compound	system	method	remark	result
a-InGaZnO4 (low density, 4.75 g/cc)	Ga atom (bonded to 4 O at 1.79 to 1.89 Å), defect-free quenched configuration #6	DFT-r2SCAN	such values missed their lab check; a learned potential made the glass	quadrupole coupling C_Q of ⁷¹Ga -25.1 MHz; field-gradient asymmetry η 0.56
Ga2O3 with an amorphous structure	Ga atom (bonded to 4 O at 1.83 to 1.91 Å), defect-free quenched configuration #2	DFT-r2SCAN	such values missed their lab check; a learned potential made the glass	quadrupole coupling C_Q of ⁷¹Ga 16.1 MHz; field-gradient asymmetry η 0.43
amorphous oxide of In and Ga in the atomic ratio 1:2	Ga atom (bonded to 6 O; to 5 O without the defect; 3.92 Å from the defect) at interstitial H (charge -1; as a hydroxyl; nearest metals Ga at 2.5 Å, In at 2.6 Å, Ga at 2.7 Å, In at 2.7 Å and In at 3.5 Å)	LAK on r2SCAN geometries	such values missed their lab check; a learned potential made the glass; metals trap two of the electrons, and in HSE06 such forms are almost never as stable as charge +1; includes a lasting rearrangement of the glass	quadrupole coupling C_Q of ⁷¹Ga 16.6 MHz
amorphous In-Ga oxide (In:Ga = 1:1)	Ga atom (neighbours O at 1.87, 1.90, 1.94 and 1.99 Å; H at 1.69 Å; nearest metal In at 3.10 Å; 1.69 Å from the defect) at interstitial H (charge -1; as H on metal; nearest metals Ga at 1.7 Å, In at 2.0 Å, In at 2.7 Å, Ga at 3.0 Å and In at 3.6 Å)	DFT-r2SCAN	such values missed their lab check; a learned potential made the glass; usually not the lowest form at this charge	quadrupole coupling C_Q of ⁷¹Ga 10.3 MHz; field-gradient asymmetry η 0.41
amorphous In-Ga-Zn-O (In:Ga:Zn = 2:3:1)	Ga atom (neighbours O at 1.87, 1.90, 1.93 and 1.97 Å; H at 1.69 Å; nearest metal Ga at 2.91 Å; 1.69 Å from the defect) at an O vacancy holding one H (charge +1; as H on metal; the missing O was bonded to 1 In and 2 Ga; nearest metals Ga at 2.0 Å, In at 2.0 Å, Ga at 2.4 Å, Ga at 3.5 Å and Zn at 3.5 Å)	HSE06 on r2SCAN geometries	such values missed their lab check; a learned potential made the glass	quadrupole coupling C_Q of ⁷¹Ga 15.5 MHz; field-gradient asymmetry η 0.35
amorphous oxide of Ga and Zn in the atomic ratio 1:2	Ga atom (bonded to 4 O; 3.54 Å from the defect) at an O vacancy (charge 0; the missing O was bonded to 2 Ga and 2 Zn; nearest metals Ga at 1.6 Å, Ga at 1.7 Å, Zn at 2.6 Å, Zn at 2.8 Å and Zn at 3.3 Å)	LAK on r2SCAN geometries	such values missed their lab check; a learned potential made the glass; includes a lasting rearrangement of the glass	quadrupole coupling C_Q of ⁷¹Ga -23.6 MHz
amorphous In-Ga-Zn oxide (In:Ga:Zn = 3:2:1)	Ga atom (bonded to 5 O at 1.86 to 2.24 Å), defect-free, quenched sample 2	DFT-r2SCAN	such values missed their lab check; a learned potential made the glass	quadrupole coupling C_Q of ⁷¹Ga 11.0 MHz; field-gradient asymmetry η 0.68
amorphous oxide of Ga and Zn in the atomic ratio 5:1	Ga atom (bonded to 5 O; 3.79 Å from the defect) at an O vacancy (charge 0; the missing O was bonded to 2 Ga and 2 Zn; nearest metals Ga at 1.5 Å, Ga at 1.7 Å, Zn at 2.5 Å, Zn at 2.6 Å and Ga at 3.3 Å)	DFT-r2SCAN	such values missed their lab check; a learned potential made the glass	quadrupole coupling C_Q of ⁷¹Ga 10.4 MHz; field-gradient asymmetry η 0.64
amorphous In-Ga-Zn-O (In:Ga:Zn = 1:3:2)	Ga atom (with a share of the trapped electrons; neighbours O at 1.86, 1.97, 1.99 and 1.99 Å; nearest metal In at 2.78 Å; 1.85 Å from the defect) at an O vacancy (charge 0; the missing O was bonded to 2 In and 1 Ga; nearest metals In at 1.6 Å, Ga at 1.9 Å, In at 2.0 Å, Ga at 3.2 Å and Ga at 3.2 Å)	LAK on r2SCAN geometries	such values missed their lab check; a learned potential made the glass; the sign means little, as η is near 1	quadrupole coupling C_Q of ⁷¹Ga 5.7 MHz; field-gradient asymmetry η 0.76
amorphous In-Ga-Zn-O (In:Ga:Zn = 1:1:4)	Ga atom (bonded to 4 O; 3.30 Å from the defect) at an O vacancy holding one H (charge -1; as H on metal; the missing O was bonded to 1 Ga and 2 Zn; nearest metals Zn at 1.6 Å, Zn at 1.7 Å, Zn at 2.1 Å, Zn at 2.2 Å and Zn at 3.3 Å)	LAK on r2SCAN geometries	such values missed their lab check; a learned potential made the glass; it may ionize in a larger cell; metals trap two of the electrons, and in HSE06 such forms are almost never as stable as charge +1; includes a lasting rearrangement of the glass	quadrupole coupling C_Q of ⁷¹Ga -7.5 MHz
amorphous oxide of In and Ga in the atomic ratio 3:1	Ga atom (bonded to 5 O at 1.83 to 2.21 Å), defect-free quenched configuration #4	DFT-r2SCAN	such values missed their lab check; a learned potential made the glass	quadrupole coupling C_Q of ⁷¹Ga -19.2 MHz; field-gradient asymmetry η 0.39
amorphous In-Ga-Zn-O (In:Ga:Zn = 1:1:2)	Ga atom (bonded to 4 O; 2.46 Å from the defect) at an O vacancy (charge +2; the missing O was bonded to 2 In and 1 Ga; nearest metals In at 2.2 Å, Ga at 2.5 Å, In at 2.5 Å, Zn at 3.4 Å and In at 3.9 Å)	HSE06 on r2SCAN geometries	such values missed their lab check; a learned potential made the glass; includes a lasting rearrangement of the glass	quadrupole coupling C_Q of ⁷¹Ga -22.6 MHz
amorphous In-Ga-Zn oxide (In:Ga:Zn = 4:2:3)	Ga atom (bonded to 4 O; 3.86 Å from the defect) at an O vacancy (charge +2; the missing O was bonded to 3 In; nearest metals In at 2.3 Å, In at 2.4 Å, In at 2.7 Å, Ga at 3.0 Å and Zn at 3.1 Å)	LAK on r2SCAN geometries	such values missed their lab check; a learned potential made the glass; includes a lasting rearrangement of the glass	quadrupole coupling C_Q of ⁷¹Ga 31.7 MHz
amorphous In-Ga-Zn-O (In:Ga:Zn = 1:4:1)	Ga atom (bonded to 4 O at 1.80 to 1.93 Å), defect-free quenched configuration #2	DFT-r2SCAN	such values missed their lab check; a learned potential made the glass	quadrupole coupling C_Q of ⁷¹Ga 14.7 MHz; field-gradient asymmetry η 0.34
amorphous In-Ga-Zn-O (In:Ga:Zn = 1:3:6)	Ga atom (bonded to 5 O; 3.13 Å from the defect) at interstitial H (charge +1; as a hydroxyl; nearest metals Zn at 2.5 Å, Zn at 2.5 Å, Zn at 2.5 Å, In at 2.6 Å and Zn at 3.1 Å)	DFT-r2SCAN	such values missed their lab check; a learned potential made the glass	quadrupole coupling C_Q of ⁷¹Ga -19.7 MHz; field-gradient asymmetry η 0.65
amorphous In-Ga-Zn-O (In:Ga:Zn = 5:1:6)	Ga atom (bonded to 4 O; 3.24 Å from the defect) at an O vacancy (charge +2; the missing O was bonded to 2 In and 2 Zn; nearest metals Zn at 2.3 Å, In at 2.4 Å, Zn at 2.5 Å, In at 2.6 Å and Zn at 3.0 Å)	DFT-r2SCAN	such values missed their lab check; a learned potential made the glass	quadrupole coupling C_Q of ⁷¹Ga 21.4 MHz; field-gradient asymmetry η 0.65
amorphous In-Ga-Zn-O (In:Ga:Zn = 2:1:1)	Ga atom (bonded to 4 O; 3.86 Å from the defect) at an O vacancy holding one H (charge -1; as H on metal; the missing O was bonded to 2 In and 1 Ga; nearest metals In at 1.9 Å, Ga at 2.1 Å, In at 2.3 Å, Zn at 2.7 Å and Zn at 3.2 Å)	LAK on r2SCAN geometries	such values missed their lab check; a learned potential made the glass; it may ionize in a larger cell; metals trap two of the electrons, and in HSE06 such forms are almost never as stable as charge +1	quadrupole coupling C_Q of ⁷¹Ga 18.9 MHz
amorphous oxide of In and Ga in the atomic ratio 1:5	Ga atom (bonded to 5 O; 3.62 Å from the defect) at interstitial H (charge -1; as H on metal; nearest metals Ga at 1.5 Å, Ga at 2.5 Å, In at 2.5 Å, Ga at 3.0 Å and Ga at 3.2 Å)	DFT-r2SCAN	such values missed their lab check; a learned potential made the glass; usually not the lowest form at this charge; includes a lasting rearrangement of the glass	quadrupole coupling C_Q of ⁷¹Ga 22.4 MHz; field-gradient asymmetry η 0.52